Simulation summary

compound, system, method, remark, result
gas-phase protolysis TaH2Cp2I + HI → TaHCp2I2 + H2, -, PW6B95-D3(BJ)//ωB97X-D3(BJ), the same calculation in ωB97M-V missed its lab check on activation energies, activation enthalpy at 298 K relative to the separated reactants on the singlet surface 17.7 kJ mol⁻¹
vapor-phase conversion of HfF4 to Hf(CH3C(O)O)F3 by protonolysis with CH3C(O)OH (byproduct HF), -, PW6B95-D3(BJ)//ωB97X-D3(BJ), the same calculation in ωB97M-V missed its lab check on activation energies; the saddle lies below the separated products, activation enthalpy at 298 K relative to the separated reactants on the singlet surface -23.9 kJ mol⁻¹
gas-phase reaction Hf(CH3O)3Cp + SiH(OSiH3)3 → Hf(Si(OSiH3)3)(CH3O)3 + CpH, second reactant: a molecular model of a hydride; surface modeled: silica, r2SCAN-D4//ωB97X-D3(BJ), "not checked against measurements; another of the model's groups binds in the highest saddle, which may lie too low", activation enthalpy at 298 K relative to the separated reactants on the singlet surface 224.2 kJ mol⁻¹
the gas-phase abstraction Cu(Me-amd) + H → Cu(CH3NC(CH2)NCH3) + H2, "Me-amd: N,N'-dimethylacetamidinate", PBE0-D3(BJ)//ωB97X-D3(BJ), the same calculation in ωB97M-V missed its lab check on activation energies, ΔH‡(298 K) relative to separated reactants on the doublet surface 17.2 kJ mol⁻¹